Relaxed structures from a DFT study of the reaction O-H* + Si2Cl6 → O-Si(SiCl3)Cl2* + HCl (first ligand exchange; SiCl3 = trichlorosilyl) on β-Si3N4(0001) with 6.0 OH and 6.0 NH per nm²

They can include metastable forms, forms that only their symmetry keeps from distorting, and reference structures, such as a clean host or a free molecule. Many lattices were held, and may come from another functional. Learned potentials proposed many of the starting structures, and made any amorphous part.

A slab (5 Cl, 35 H, 60 N, 9 O and 47 Si atoms), relaxed in r2SCAN+rVV10 with the first 60 atoms held:
156
Lattice="13.1581 0 0 -6.5791 11.3953 0 0 0 27.5" pbc="T T F"
H 10.907 0.976 6
H 6.859 1.361 6
H 1.971 1.461 6
H 4.328 4.775 6
H 0.28 5.159 6
H 8.55 5.26 6
H -2.251 8.573 6
H 6.859 8.958 6
H 1.971 9.058 6
H 4.546 1.866 6.36
H -0.657 2.727 6.36
H 9.269 3.005 6.359
H -2.033 5.664 6.36
H 5.922 6.525 6.36
H 2.689 6.803 6.359
H 4.546 9.463 6.36
H -0.657 10.323 6.36
H -3.89 10.602 6.359
N 8.772 0 7.197
Si 10.487 0.212 7.197
Si 7.731 1.379 7.197
Si 1.52 2.207 7.197
N -0.203 2.392 7.197
N 4.609 2.426 7.197
N 8.752 2.779 7.197
N 2.193 3.798 7.197
Si 3.908 4.011 7.197
Si 1.152 5.177 7.197
Si 8.099 6.006 7.197
N -1.97 6.225 7.197
N 6.376 6.191 7.197
N 2.173 6.577 7.197
N -4.386 7.597 7.197
Si -2.672 7.809 7.197
Si 7.731 8.975 7.197
Si 1.52 9.804 7.197
N -0.203 9.989 7.197
N 4.609 10.023 7.197
N -4.406 10.375 7.197
N 4.386 0 8.649
N 10.985 1.02 8.649
N 1.97 1.372 8.649
N 6.783 1.406 8.649
Si 5.059 1.591 8.649
Si -1.152 2.42 8.649
Si 9.251 3.586 8.649
N -2.193 3.799 8.649
N 4.406 4.818 8.649
N 0.203 5.205 8.649
N 8.549 5.171 8.649
Si -1.52 5.389 8.649
Si 5.427 6.218 8.649
Si 2.672 7.384 8.649
N 4.386 7.597 8.649
N -2.173 8.617 8.649
N 1.97 8.969 8.649
N 6.782 9.003 8.649
Si 5.059 9.188 8.649
Si -1.152 10.017 8.649
Si -3.908 11.183 8.649
N 8.772 0 10.118
Si 10.492 0.197 10.097
Si 7.739 1.389 10.097
Si 1.509 2.209 10.102
N -0.218 2.391 10.104
N 4.612 2.409 10.099
N 8.767 2.787 10.097
N 2.192 3.799 10.12
Si 3.912 3.997 10.094
Si 1.161 5.191 10.095
Si 8.085 6.008 10.097
N -1.969 6.206 10.096
N 6.359 6.193 10.097
N 2.186 6.59 10.098
N -4.384 7.596 10.115
Si -2.665 7.796 10.098
Si 7.74 8.986 10.096
Si 1.501 9.807 10.097
N -0.225 9.998 10.102
N 4.615 10.006 10.099
N -4.4 10.395 10.103
N 10.996 0.991 11.55
N 6.797 1.426 11.548
N 4.411 4.799 11.539
N 0.216 5.231 11.542
N 8.521 5.167 11.544
N -2.163 8.591 11.548
N 1.939 8.974 11.547
N 6.796 9.001 11.537
N 1.954 1.388 11.569
Si 5.077 1.589 11.563
Si -1.165 2.399 11.566
Si 9.245 3.6 11.559
Si -1.506 5.384 11.557
Si 5.415 6.206 11.559
Si 2.666 7.409 11.559
Si 5.082 9.184 11.562
Si -1.172 10.005 11.568
Si -3.924 11.194 11.578
N 4.379 0.005 11.67
N -2.191 3.793 11.659
N 4.386 7.598 11.658
N -4.443 10.32 12.947
Si 10.467 0.217 13.015
Si 7.733 1.357 13.011
Si 1.531 2.239 13.01
N -0.17 2.418 12.983
N 4.564 2.465 12.957
N 8.759 2.731 12.966
Si 3.883 4.038 13.005
Si 1.142 5.182 13.009
Si 8.113 6.004 13.013
N -2.024 6.237 12.957
N 6.408 6.206 12.967
N 2.18 6.544 12.965
Si -2.697 7.82 13.014
Si 7.725 8.94 13.007
Si 1.532 9.813 13.015
N -0.171 10.018 12.97
N 4.571 10.043 12.965
N 2.183 3.82 13.139
N 8.767 7.582 13.134
N 2.191 11.392 13.133
H 9.532 2.63 13.627
H -0.481 3.143 13.634
H -2.496 5.617 13.618
H 2.952 6.443 13.626
H 6.119 6.94 13.617
H 4.125 9.419 13.639
H -0.486 10.715 13.647
H 4.195 1.835 13.665
H -3.846 10.448 13.759
H 8.457 4.218 14.229
H 5.25 5.24 14.21
H -0.592 5.794 14.181
H 1.868 8.036 14.247
H -1.304 8.967 14.243
O 10.904 1.093 14.322
O 6.776 1.308 14.333
H 11.827 1.388 14.275
O 4.333 4.923 14.3
O 0.148 5.169 14.3
O 8.637 5.17 14.315
O -2.216 8.644 14.332
O 6.727 8.835 14.297
O 2.057 8.987 14.321
H 6.053 9.531 14.295
O 2.043 1.421 14.352
H 6.11 2.008 14.37
Si 1.747 1.38 15.949
Cl -5.963 11.144 16.392
Cl 0.741 3.043 16.54
Cl -1.878 10.927 16.465
Cl 4.909 2.834 16.763
Si 3.745 1.202 17.123
Cl 3.381 1.055 19.113

A slab (5 Cl, 35 H, 60 N, 9 O and 47 Si atoms), relaxed in r2SCAN+rVV10 with the first 60 atoms held:
156
Lattice="13.1581 0 0 -6.5791 11.3953 0 0 0 27.5" pbc="T T F"
H 10.907 0.976 6
H 6.859 1.361 6
H 1.971 1.461 6
H 4.328 4.775 6
H 0.28 5.159 6
H 8.55 5.26 6
H -2.251 8.573 6
H 6.859 8.958 6
H 1.971 9.058 6
H 4.546 1.866 6.36
H -0.657 2.727 6.36
H 9.269 3.005 6.359
H -2.033 5.664 6.36
H 5.922 6.525 6.36
H 2.689 6.803 6.359
H 4.546 9.463 6.36
H -0.657 10.323 6.36
H -3.89 10.602 6.359
N 8.772 0 7.197
Si 10.487 0.212 7.197
Si 7.731 1.379 7.197
Si 1.52 2.207 7.197
N -0.203 2.392 7.197
N 4.609 2.426 7.197
N 8.752 2.779 7.197
N 2.193 3.798 7.197
Si 3.908 4.011 7.197
Si 1.152 5.177 7.197
Si 8.099 6.006 7.197
N -1.97 6.225 7.197
N 6.376 6.191 7.197
N 2.173 6.577 7.197
N -4.386 7.597 7.197
Si -2.672 7.809 7.197
Si 7.731 8.975 7.197
Si 1.52 9.804 7.197
N -0.203 9.989 7.197
N 4.609 10.023 7.197
N -4.406 10.375 7.197
N 4.386 0 8.649
N 10.985 1.02 8.649
N 1.97 1.372 8.649
N 6.783 1.406 8.649
Si 5.059 1.591 8.649
Si -1.152 2.42 8.649
Si 9.251 3.586 8.649
N -2.193 3.799 8.649
N 4.406 4.818 8.649
N 0.203 5.205 8.649
N 8.549 5.171 8.649
Si -1.52 5.389 8.649
Si 5.427 6.218 8.649
Si 2.672 7.384 8.649
N 4.386 7.597 8.649
N -2.173 8.617 8.649
N 1.97 8.969 8.649
N 6.782 9.003 8.649
Si 5.059 9.188 8.649
Si -1.152 10.017 8.649
Si -3.908 11.183 8.649
N 8.775 -0.001 10.122
Si 10.496 0.198 10.098
Si 7.739 1.385 10.098
Si 1.51 2.209 10.102
N -0.217 2.39 10.103
N 4.613 2.414 10.101
N 8.765 2.786 10.099
N 2.189 3.8 10.114
Si 3.908 4.003 10.093
Si 1.16 5.192 10.095
Si 8.084 6.007 10.097
N -1.97 6.204 10.096
N 6.359 6.193 10.096
N 2.182 6.594 10.098
N -4.384 7.595 10.116
Si -2.665 7.794 10.097
Si 7.742 8.987 10.095
Si 1.504 9.806 10.096
N -0.22 9.994 10.098
N 4.618 10.007 10.1
N -4.398 10.394 10.103
N 4.379 4.828 11.529
N 0.215 5.234 11.542
N 8.522 5.166 11.544
N -2.162 8.588 11.547
N 1.945 8.975 11.547
N 6.8 9 11.538
N 11.001 0.992 11.552
N 1.965 1.389 11.565
N 6.798 1.407 11.555
Si 5.072 1.594 11.568
Si -1.155 2.4 11.569
Si 9.247 3.6 11.559
Si -1.506 5.383 11.558
Si 5.411 6.208 11.555
Si 2.67 7.407 11.559
Si 5.088 9.184 11.561
Si -1.171 10.002 11.559
Si -3.915 11.197 11.576
N 4.386 0.001 11.657
N -2.189 3.79 11.664
N 4.387 7.604 11.659
N 4.586 2.497 12.929
N -4.437 10.32 12.944
Si 10.481 0.216 13.015
Si 7.74 1.351 12.997
Si 1.558 2.238 13.012
N -0.153 2.416 12.981
N 8.763 2.725 12.969
Si 3.891 4.042 13
Si 1.144 5.182 13.008
Si 8.111 6.005 13.011
N -2.022 6.237 12.96
N 6.408 6.204 12.961
N 2.176 6.552 12.97
Si -2.696 7.82 13.014
Si 7.73 8.942 13.008
Si 1.536 9.81 13.011
N -0.167 10.012 12.962
N 4.58 10.042 12.967
N 2.188 3.827 13.134
N 8.769 7.581 13.136
N 2.203 11.39 13.149
H 9.549 2.62 13.614
H -0.458 3.147 13.629
H -2.497 5.617 13.618
H 2.953 6.441 13.625
H 6.111 6.927 13.619
H 4.136 9.417 13.64
H -0.502 10.708 13.628
H 4.842 2.065 13.811
H -3.852 10.467 13.76
H 8.443 4.214 14.213
H 5.261 5.206 14.237
H -0.592 5.785 14.182
H 1.87 8.036 14.243
H -1.298 8.959 14.239
O 10.918 1.095 14.323
O 6.701 1.332 14.278
H 11.837 1.406 14.258
O 4.335 4.913 14.308
O 0.15 5.163 14.301
O 8.632 5.164 14.311
O -2.213 8.645 14.332
O 6.738 8.844 14.303
O 2.048 8.989 14.327
H 6.067 9.543 14.303
O 2.037 1.412 14.355
H 7.074 1.063 15.124
Si 1.807 1.378 15.951
Cl -5.854 11.122 16.447
Cl -1.765 10.945 16.502
Cl 0.805 3.032 16.578
Cl 4.996 2.844 16.813
Si 3.812 1.22 17.125
Cl 3.406 1.048 19.107

A slab (5 Cl, 35 H, 60 N, 9 O and 47 Si atoms), relaxed in r2SCAN+rVV10 with the first 60 atoms held:
156
Lattice="13.1581 0 0 -6.5791 11.3953 0 0 0 27.5" pbc="T T F"
H 10.907 0.976 6
H 6.859 1.361 6
H 1.971 1.461 6
H 4.328 4.775 6
H 0.28 5.159 6
H 8.55 5.26 6
H -2.251 8.573 6
H 6.859 8.958 6
H 1.971 9.058 6
H 4.546 1.866 6.36
H -0.657 2.727 6.36
H 9.268 3.005 6.359
H -2.033 5.664 6.36
H 5.922 6.525 6.36
H 2.69 6.803 6.359
H 4.546 9.463 6.36
H -0.657 10.323 6.36
H -3.89 10.602 6.359
N 8.772 0 7.197
Si 10.487 0.212 7.197
Si 7.731 1.378 7.197
Si 1.52 2.207 7.197
N -0.203 2.392 7.197
N 4.609 2.426 7.197
N 8.752 2.779 7.197
N 2.193 3.798 7.197
Si 3.908 4.011 7.197
Si 1.152 5.177 7.197
Si 8.099 6.006 7.197
N -1.97 6.225 7.197
N 6.376 6.19 7.197
N 2.173 6.577 7.197
N -4.386 7.597 7.197
Si -2.672 7.809 7.197
Si 7.731 8.975 7.197
Si 1.52 9.804 7.197
N -0.203 9.989 7.197
N 4.609 10.023 7.197
N -4.406 10.375 7.197
N 4.386 0 8.649
N 10.985 1.02 8.649
N 1.97 1.372 8.649
N 6.782 1.406 8.649
Si 5.059 1.591 8.649
Si -1.152 2.42 8.649
Si 9.251 3.586 8.649
N -2.193 3.798 8.649
N 4.406 4.818 8.649
N 0.203 5.205 8.649
N 8.549 5.171 8.649
Si -1.52 5.39 8.649
Si 5.427 6.218 8.649
Si 2.672 7.384 8.649
N 4.386 7.597 8.649
N -2.173 8.617 8.649
N 1.97 8.969 8.649
N 6.782 9.003 8.649
Si 5.059 9.188 8.649
Si -1.152 10.017 8.649
Si -3.908 11.183 8.649
N 8.772 -0.001 10.117
Si 10.492 0.197 10.096
Si 7.74 1.389 10.096
Si 1.507 2.209 10.102
N -0.219 2.393 10.103
N 4.611 2.41 10.097
N 8.766 2.789 10.098
N 2.192 3.799 10.121
Si 3.912 3.998 10.096
Si 1.16 5.191 10.097
Si 8.084 6.008 10.098
N -1.968 6.207 10.097
N 6.358 6.192 10.099
N 2.187 6.59 10.099
N -4.385 7.597 10.117
Si -2.666 7.796 10.098
Si 7.74 8.986 10.096
Si 1.501 9.806 10.097
N -0.224 9.997 10.101
N 4.615 10.006 10.099
N -4.4 10.394 10.102
N 10.994 0.995 11.546
N 6.797 1.424 11.546
N 4.409 4.8 11.544
N 0.216 5.23 11.544
N 8.52 5.17 11.546
N -2.163 8.591 11.548
N 1.94 8.973 11.547
N 6.796 9.002 11.539
N 1.951 1.384 11.568
Si 5.077 1.587 11.557
Si -1.167 2.402 11.564
Si 9.243 3.603 11.561
Si -1.506 5.386 11.56
Si 5.415 6.206 11.562
Si 2.667 7.406 11.561
Si 5.081 9.185 11.563
Si -1.171 10.004 11.566
Si -3.922 11.194 11.575
N 4.38 0.003 11.665
N 10.965 3.796 11.661
N 4.385 7.599 11.662
N 4.568 2.46 12.95
N -4.435 10.319 12.944
Si 10.464 0.221 13.01
Si 7.731 1.358 13.01
Si 1.527 2.231 13.011
N -0.172 2.42 12.979
N 8.755 2.732 12.966
Si 3.886 4.029 13.008
Si 1.144 5.174 13.011
Si 8.113 6.008 13.016
N -2.022 6.241 12.961
N 6.408 6.207 12.97
N 2.18 6.538 12.966
Si -2.695 7.825 13.017
Si 7.726 8.945 13.008
Si 1.533 9.814 13.014
N -0.169 10.018 12.968
N 4.57 10.048 12.964
N 2.185 3.811 13.143
N 8.769 7.587 13.141
N 2.189 11.394 13.132
H 9.528 2.632 13.626
H -0.481 3.144 13.632
H -2.496 5.621 13.62
H 2.949 6.445 13.632
H 6.111 6.931 13.628
H 4.127 9.425 13.641
H -0.481 10.719 13.642
H 4.219 1.833 13.671
H -3.832 10.438 13.752
H 8.454 4.224 14.238
H -0.588 5.783 14.191
H -1.294 8.969 14.246
O 10.895 1.106 14.313
O 6.771 1.309 14.33
H 11.822 1.392 14.272
H 6.086 1.992 14.34
O 4.335 4.888 14.322
O 0.149 5.154 14.302
H 5.254 5.2 14.253
O 8.638 5.176 14.319
H 1.865 8.041 14.257
O -2.21 8.657 14.33
O 6.735 8.861 14.303
O 2.059 8.991 14.322
H 6.054 9.551 14.303
O 2.007 1.395 14.351
Si 2.165 1.564 15.956
Cl 4.167 1.713 16.37
Cl 1.196 3.221 16.616
Cl -4.213 9.464 16.711
Cl 5.936 10.94 16.773
Si -5.233 11.152 17.169
Cl 1.584 0.185 19.142

A slab (6 Cl, 36 H, 60 N, 9 O and 47 Si atoms), relaxed in r2SCAN+rVV10 with the first 60 atoms held:
158
Lattice="13.1581 0 0 -6.5791 11.3953 0 0 0 27.5" pbc="T T F"
H 10.907 0.976 6
H 6.859 1.361 6
H 1.971 1.461 6
H 4.328 4.775 6
H 0.28 5.159 6
H 8.55 5.26 6
H -2.251 8.573 6
H 6.859 8.958 6
H 1.971 9.058 6
H 4.546 1.866 6.36
H -0.657 2.727 6.36
H 9.269 3.005 6.359
H -2.033 5.664 6.36
H 5.922 6.525 6.36
H 2.689 6.803 6.359
H 4.546 9.463 6.36
H -0.657 10.323 6.36
H -3.89 10.602 6.359
N 8.772 0 7.197
Si 10.487 0.212 7.197
Si 7.731 1.379 7.197
Si 1.52 2.207 7.197
N -0.203 2.392 7.197
N 4.609 2.426 7.197
N 8.752 2.779 7.197
N 2.193 3.798 7.197
Si 3.908 4.011 7.197
Si 1.152 5.177 7.197
Si 8.099 6.006 7.197
N -1.97 6.225 7.197
N 6.376 6.191 7.197
N 2.173 6.577 7.197
N -4.386 7.597 7.197
Si -2.672 7.809 7.197
Si 7.731 8.975 7.197
Si 1.52 9.804 7.197
N -0.203 9.989 7.197
N 4.609 10.023 7.197
N -4.406 10.375 7.197
N 4.386 0 8.649
N 10.985 1.02 8.649
N 1.97 1.372 8.649
N 6.783 1.406 8.649
Si 5.059 1.591 8.649
Si -1.152 2.42 8.649
Si 9.251 3.586 8.649
N -2.193 3.799 8.649
N 4.406 4.818 8.649
N 0.203 5.205 8.649
N 8.549 5.171 8.649
Si -1.52 5.389 8.649
Si 5.427 6.218 8.649
Si 2.672 7.384 8.649
N 4.386 7.597 8.649
N -2.173 8.617 8.649
N 1.97 8.969 8.649
N 6.782 9.003 8.649
Si 5.059 9.188 8.649
Si -1.152 10.017 8.649
Si -3.908 11.183 8.649
N 8.772 -0.001 10.118
Si 10.492 0.198 10.097
Si 7.739 1.39 10.098
Si 1.505 2.21 10.097
N -0.221 2.397 10.099
N 4.614 2.409 10.1
N 8.764 2.791 10.099
N 2.193 3.799 10.118
Si 3.914 3.996 10.096
Si 1.161 5.189 10.097
Si 8.084 6.008 10.097
N -1.966 6.207 10.098
N 6.359 6.197 10.098
N 2.187 6.59 10.099
N -4.385 7.597 10.119
Si -2.665 7.795 10.097
Si 7.741 8.988 10.098
Si 1.504 9.806 10.097
N -0.221 9.995 10.1
N 4.615 10.006 10.1
N -4.392 10.389 10.1
N 10.995 0.994 11.548
N 1.943 1.377 11.548
N 4.416 4.795 11.544
N 0.219 5.225 11.547
N 8.52 5.173 11.548
N -2.161 8.591 11.547
N 1.942 8.973 11.548
N 6.801 9.024 11.549
N 6.799 1.426 11.55
Si 5.079 1.59 11.566
Si -1.166 2.404 11.561
Si 9.241 3.603 11.563
Si -1.502 5.382 11.559
Si 5.414 6.206 11.561
Si 2.665 7.403 11.563
Si 5.08 9.186 11.564
Si -1.165 10.004 11.564
Si -3.914 11.203 11.564
N 4.386 0.002 11.664
N 10.962 3.796 11.658
N 4.386 7.599 11.662
Si 10.47 0.223 13.015
Si 7.729 1.358 13.018
Si 1.534 2.22 13.012
N -0.169 2.421 12.965
N 4.572 2.453 12.969
N 8.753 2.734 12.971
Si 3.89 4.026 13.012
Si 1.15 5.158 13.014
Si 8.117 6.016 13.014
N -2.014 6.236 12.963
N 6.413 6.222 12.967
N 2.177 6.532 12.967
Si -2.686 7.813 13.011
Si 7.734 8.956 13.016
Si 1.537 9.815 13.015
N -0.167 10.016 12.97
N 4.573 10.044 12.97
N -4.402 10.332 12.969
N 8.773 0 13.138
N 2.193 3.8 13.142
N -4.383 7.597 13.14
H 4.127 1.834 13.649
H 9.525 2.64 13.634
H -0.474 3.134 13.63
H -2.479 5.616 13.629
H 2.949 6.436 13.63
H 6.114 6.944 13.625
H 4.106 9.423 13.634
H -3.637 10.252 13.642
H -0.474 10.726 13.639
H 1.863 0.435 14.244
H 8.448 4.236 14.247
H 5.266 5.233 14.209
H 1.873 8.036 14.249
H -1.294 8.983 14.229
O 10.923 1.094 14.319
O 6.761 1.302 14.331
O 2.048 1.388 14.317
H 11.843 1.402 14.252
H 6.042 1.953 14.31
O 4.348 4.921 14.299
O 0.17 5.115 14.319
O 8.642 5.186 14.318
H -0.557 5.757 14.251
O -2.21 8.664 14.317
O 6.754 8.911 14.321
O 2.066 8.986 14.318
H 6.03 9.556 14.257
Cl -2.799 10.86 16.331
Cl 4.128 2.77 16.607
Si 3.337 1.104 17.464
Cl 1.325 1.294 17.651
Cl 6.304 0.575 19.328
Si 4.298 0.797 19.559
Cl -3.059 10.524 20.42
Cl 3.917 2.411 20.732

A slab (6 Cl, 36 H, 60 N, 9 O and 47 Si atoms), relaxed in r2SCAN+rVV10 with the first 60 atoms held:
158
Lattice="13.1581 0 0 -6.5791 11.3953 0 0 0 27.5" pbc="T T F"
H 10.907 0.976 6
H 6.859 1.361 6
H 1.971 1.461 6
H 4.328 4.775 6
H 0.28 5.159 6
H 8.55 5.26 6
H -2.251 8.573 6
H 6.859 8.958 6
H 1.971 9.058 6
H 4.546 1.866 6.36
H -0.657 2.727 6.36
H 9.269 3.005 6.359
H -2.033 5.664 6.36
H 5.922 6.525 6.36
H 2.689 6.803 6.359
H 4.546 9.463 6.36
H -0.657 10.323 6.36
H -3.89 10.602 6.359
N 8.772 0 7.197
Si 10.487 0.212 7.197
Si 7.731 1.379 7.197
Si 1.52 2.207 7.197
N -0.203 2.392 7.197
N 4.609 2.426 7.197
N 8.752 2.779 7.197
N 2.193 3.798 7.197
Si 3.908 4.011 7.197
Si 1.152 5.177 7.197
Si 8.099 6.006 7.197
N -1.97 6.225 7.197
N 6.376 6.191 7.197
N 2.173 6.577 7.197
N -4.386 7.597 7.197
Si -2.672 7.809 7.197
Si 7.731 8.975 7.197
Si 1.52 9.804 7.197
N -0.203 9.989 7.197
N 4.609 10.023 7.197
N -4.406 10.375 7.197
N 4.386 0 8.649
N 10.985 1.02 8.649
N 1.97 1.372 8.649
N 6.783 1.406 8.649
Si 5.059 1.591 8.649
Si -1.152 2.42 8.649
Si 9.251 3.586 8.649
N -2.193 3.799 8.649
N 4.406 4.818 8.649
N 0.203 5.205 8.649
N 8.549 5.171 8.649
Si -1.52 5.389 8.649
Si 5.427 6.218 8.649
Si 2.672 7.384 8.649
N 4.386 7.597 8.649
N -2.173 8.617 8.649
N 1.97 8.969 8.649
N 6.782 9.003 8.649
Si 5.059 9.188 8.649
Si -1.152 10.017 8.649
Si -3.908 11.183 8.649
N 8.773 0 10.119
Si 10.493 0.198 10.098
Si 7.741 1.39 10.097
Si 1.504 2.21 10.093
N -0.221 2.398 10.099
N 4.615 2.409 10.1
N 8.765 2.791 10.099
N 2.193 3.799 10.118
Si 3.913 3.997 10.098
Si 1.161 5.19 10.098
Si 8.084 6.008 10.097
N -1.965 6.207 10.099
N 6.358 6.195 10.1
N 2.187 6.59 10.1
N -4.385 7.596 10.119
Si -2.665 7.796 10.098
Si 7.74 8.987 10.097
Si 1.505 9.806 10.098
N -0.221 9.994 10.099
N 4.614 10.005 10.1
N -4.391 10.386 10.098
N 10.996 0.995 11.549
N 1.943 1.374 11.538
N 6.8 1.428 11.549
N 4.415 4.793 11.549
N 0.22 5.227 11.549
N 8.522 5.174 11.548
N -2.161 8.592 11.548
N 1.944 8.973 11.548
N 6.8 9.024 11.548
Si 5.08 1.588 11.564
Si -1.165 2.405 11.563
Si 9.244 3.604 11.563
Si -1.501 5.386 11.563
Si 5.415 6.203 11.565
Si 2.665 7.403 11.564
Si 5.08 9.184 11.564
Si -1.163 10.003 11.564
Si -3.912 11.2 11.56
N 4.387 0.001 11.661
N -2.193 3.799 11.661
N 4.387 7.597 11.663
Si 10.473 0.223 13.017
Si 7.733 1.358 13.015
Si 1.538 2.219 13
N -0.165 2.418 12.965
N 4.571 2.446 12.969
N 8.758 2.734 12.969
Si 3.891 4.02 13.017
Si 1.152 5.157 13.016
Si 8.117 6.015 13.015
N -2.01 6.244 12.97
N 6.413 6.214 12.969
N 2.178 6.531 12.968
Si -2.688 7.82 13.015
Si 7.731 8.954 13.015
Si 1.539 9.815 13.015
N -0.164 10.017 12.969
N 4.574 10.043 12.97
N -4.4 10.328 12.966
N 8.776 0 13.14
N 2.193 3.798 13.141
N -4.385 7.596 13.138
H 4.114 1.826 13.642
H 9.529 2.641 13.633
H -0.47 3.124 13.637
H -2.48 5.623 13.632
H 2.948 6.439 13.633
H 6.106 6.924 13.636
H 4.109 9.423 13.636
H -3.629 10.232 13.63
H -0.471 10.729 13.635
H 1.88 0.411 14.183
H -0.559 5.756 14.243
O 10.923 1.09 14.325
O 6.755 1.316 14.321
O 2.071 1.363 14.279
H 11.848 1.385 14.275
H 6.026 1.956 14.256
H 8.451 4.239 14.255
O 4.337 4.891 14.324
O 0.17 5.117 14.32
H 5.26 5.189 14.271
O 8.647 5.189 14.319
H 1.871 8.037 14.252
O -2.239 8.693 14.319
O 6.753 8.91 14.321
H -1.32 9.001 14.259
O 2.067 8.987 14.318
H 6.033 9.56 14.259
Cl 4.284 1.49 16.639
Cl -5.068 11.025 16.848
Cl 1.286 2.984 16.924
Si 2.406 1.368 17.434
Si 2.626 1.319 19.749
Cl -2.808 11.123 20.288
Cl 3.509 3.04 20.374
Cl 0.784 1.15 20.591

A slab (6 Cl, 36 H, 60 N, 9 O and 47 Si atoms), relaxed in r2SCAN+rVV10 with the first 60 atoms held:
158
Lattice="13.1581 0 0 -6.5791 11.3953 0 0 0 27.5" pbc="T T F"
H 10.907 0.976 6
H 6.859 1.361 6
H 1.971 1.461 6
H 4.328 4.775 6
H 0.28 5.159 6
H 8.55 5.26 6
H -2.251 8.573 6
H 6.859 8.958 6
H 1.971 9.058 6
H 4.546 1.866 6.36
H -0.657 2.727 6.36
H 9.269 3.005 6.359
H -2.033 5.664 6.36
H 5.922 6.525 6.36
H 2.689 6.803 6.359
H 4.546 9.463 6.36
H -0.657 10.323 6.36
H -3.89 10.602 6.359
N 8.772 0 7.197
Si 10.487 0.212 7.197
Si 7.731 1.379 7.197
Si 1.52 2.207 7.197
N -0.203 2.392 7.197
N 4.609 2.426 7.197
N 8.752 2.779 7.197
N 2.193 3.798 7.197
Si 3.908 4.011 7.197
Si 1.152 5.177 7.197
Si 8.099 6.006 7.197
N -1.97 6.225 7.197
N 6.376 6.191 7.197
N 2.173 6.577 7.197
N -4.386 7.597 7.197
Si -2.672 7.809 7.197
Si 7.731 8.975 7.197
Si 1.52 9.804 7.197
N -0.203 9.989 7.197
N 4.609 10.023 7.197
N -4.406 10.375 7.197
N 4.386 0 8.649
N 10.985 1.02 8.649
N 1.97 1.372 8.649
N 6.783 1.406 8.649
Si 5.059 1.591 8.649
Si -1.152 2.42 8.649
Si 9.251 3.586 8.649
N -2.193 3.799 8.649
N 4.406 4.818 8.649
N 0.203 5.205 8.649
N 8.549 5.171 8.649
Si -1.52 5.389 8.649
Si 5.427 6.218 8.649
Si 2.672 7.384 8.649
N 4.386 7.597 8.649
N -2.173 8.617 8.649
N 1.97 8.969 8.649
N 6.782 9.003 8.649
Si 5.059 9.188 8.649
Si -1.152 10.017 8.649
Si -3.908 11.183 8.649
N 8.773 0 10.12
Si 10.494 0.195 10.098
Si 7.742 1.391 10.096
Si 1.502 2.207 10.095
N -0.222 2.395 10.099
N 4.615 2.413 10.101
N 8.765 2.792 10.099
N 2.189 3.796 10.118
Si 3.909 3.999 10.099
Si 1.159 5.188 10.095
Si 8.089 6.01 10.097
N -1.962 6.209 10.098
N 6.36 6.189 10.101
N 2.184 6.588 10.096
N -4.385 7.6 10.116
Si -2.665 7.797 10.098
Si 7.738 8.988 10.101
Si 1.505 9.807 10.097
N -0.22 9.997 10.098
N 4.614 10.002 10.101
N -4.391 10.386 10.097
N 10.996 0.99 11.549
N 1.939 1.369 11.542
N 6.8 1.428 11.548
N 0.217 5.224 11.545
N 8.555 5.188 11.539
N -2.158 8.592 11.548
N 1.941 8.971 11.547
Si 5.081 1.589 11.562
Si -1.169 2.402 11.561
Si 9.246 3.61 11.56
N 4.395 4.802 11.557
Si -1.505 5.386 11.561
Si 5.422 6.2 11.568
Si 2.666 7.403 11.556
N 6.8 9.024 11.553
Si 5.081 9.176 11.566
Si -1.164 10.004 11.562
Si -3.913 11.194 11.561
N 4.387 0.003 11.662
N -2.191 3.797 11.659
N 4.384 7.591 11.656
N 6.436 6.175 12.932
Si 10.472 0.216 13.017
Si 7.738 1.361 13.011
Si 1.526 2.209 13.001
N -0.174 2.414 12.968
N 4.566 2.445 12.972
N 8.761 2.734 12.961
Si 3.884 4.017 13.006
Si 1.147 5.154 13.006
Si 8.12 6.014 13.012
N -2.001 6.243 12.973
N 2.173 6.53 12.962
Si -2.684 7.82 13.016
Si 7.724 8.943 13.028
Si 1.537 9.814 13.014
N -0.166 10.021 12.968
N 4.566 10.036 12.968
N -4.397 10.322 12.965
N 2.183 3.788 13.137
N -4.377 7.595 13.141
N 2.194 11.394 13.144
H 4.101 1.816 13.629
H 9.525 2.655 13.633
H -0.475 3.132 13.629
H -2.484 5.624 13.627
H 2.953 6.446 13.614
H 4.117 9.413 13.641
H -3.621 10.221 13.623
H -0.469 10.741 13.626
H 5.969 6.41 13.801
H 1.886 0.408 14.187
H 11.847 1.394 14.245
H 6.033 1.976 14.234
H -0.558 5.753 14.24
H 1.861 8.026 14.224
H -1.306 9.01 14.229
O 10.929 1.083 14.323
O 6.755 1.329 14.315
O 2.052 1.364 14.297
H 8.422 4.254 14.278
O 4.353 4.915 14.307
O 0.179 5.121 14.322
O 8.655 5.195 14.321
O -2.221 8.692 14.317
O 2.054 8.975 14.316
O 6.774 8.952 14.349
H 6.042 9.583 14.267
H 3.92 4.648 15.129
Cl 4.454 1.204 16.542
Cl 2.137 3.602 16.746
Cl 1.276 0.411 17.276
Si 2.745 1.794 17.483
Si 3.221 2.041 19.746
Cl 4.745 3.366 19.97
Cl 3.763 0.237 20.505
Cl 1.572 2.729 20.713
